Calculated properties

Task: estimate the MACE-MPA-0 (machine-learned potential) result for HfCr2SiC4 in P3m1 (remark: without LO-TO splitting).
Answer: highest zone-center phonon 604 cm-1